According to r2SCAN+rVV10, a neutral Cd atom on Ga's site in clean GaP(110) (1.25 nm² cell) has a Bader charge of the Cd atom (in the top atomic layer) of 0.59 e, a Bader charge of the Cd atom (in the second atomic layer) of 0.57 e, a Bader charge of the Cd atom (in the third atomic layer) of 0.58 e, a Bader charge of the Cd atom (in the fourth atomic layer) of 0.59 e and a Bader charge of the Cd atom (in the sixth atomic layer) of 0.58 e.